DFT results

According to RPBE, the Ru adatom on Al/Ru-terminated CsCl-type RuAl(211) (ideal cut) (remark: not checked against measurements; its lowest form is Ru on Al's site plus Al adatom; uses lower magnetic states in which it wasn't relaxed; this ideal face wouldn't be stable in equilibrium) has an effective formation energy (against the bulk, stoichiometric crystal at 300 °C) of 0.30 eV.

According to PBEsol, the band of the antisymmetric C-H stretch of CH3 bonded to N (the higher in wavenumber of 2 such; 2 modes per cell) at the reacting site after the step O-H* + SiMe2(NMe2)2 → O-SiMe2(NMe2)* + HNMe2 on (-111) facet of monoclinic HfO2 hydroxylated to 2.3 terminal and 2.3 bridging OH sites per nm² (A_cell = 1.3 nm²) (remark: the product may have lower forms) has a mean length of the stretching bonds of 1.101 Å.

According to r2SCAN-D4/SMD//B3LYP-D4, the wet-etch step in which aqueous HF2⁻ breaks the Si-H bond of the silicon model cluster SiH(SiH3)2-H (6 additional explicit water molecules, 1 M etchant, associative mechanism) (remark: this method missed its lab check) has a Gibbs energy barrier at 25 °C (largest rise from the reactants or any minimum reached first) of 85.4 kJ/mol and a log10 of the Eyring rate per bond in s⁻¹ (25 °C, 1 mol/L of etchant) of -2.2.

At the rev-vdW-DF2 level, Ru(tmm)(CO)* dissociation to Ru(CO)* + tmm* on the (0001) facet of ruthenium (tmm: trimethylenemethane) (remark: this method missed its lab check; close to its periodic image, so may depend on the cell's size) shows an activation barrier from the adsorbed reactant of 0.73 eV.

According to PBE0-D3(BJ) on r2SCAN+rVV10 geometries, the reaction Al-O + H2O → Al-OH + H-O of one molecule with one Al-O bond in a-HfAl2O5 (one reaction site chosen for a low transition state: 1.71 Å bond, attacked Al 4-fold coordinated by O, leaving O linked to 2 Al and 1 Hf, making angles of 123° and 128° with the bond) (remark: a learned potential made the glass) has a calculated gap of the cell at Γ (before the molecule comes) of 6.58 eV and a calculated gap of the cell at Γ (with the molecule beside it, before it reacts) of 6.66 eV.

According to RPBE//rev-vdW-DF2, the reaction CuH* + H* → Cu* + H2* on Al-terminated θ-CuAl2(001) (remark: the saddle is only one stage's, and another may be higher; a lower minimum lies just before the saddle; DFT didn't follow the whole path) has an activation barrier from the separately adsorbed reactants of 0.72 eV.

At the PBE0-D3(BJ)//ωB97X-D3(BJ) level, the gas-phase ion-pair formation e⁻ + Mo(iPrCp)2 → Mo(iPrCp)⁺ (rearranged) + iPrCp⁻ + e⁻ (remark: not checked against measurements) shows a thermochemical threshold energy at 0 K of 9.25 eV.

According to ωB97X-D3(BJ), the reactant-side complex (gas-phase oxidative addition, RhCl(PF3) + H2O → RhH(OH)Cl(PF3)) (multiplicity = 3) has an entropy at 298 K and 1 bar relative to the separated reactants of -119.7 J/(mol K), a total Hirshfeld charge on the first reactant's atoms of -0.09 e and a net spin population on the first reactant's atoms of 1.93.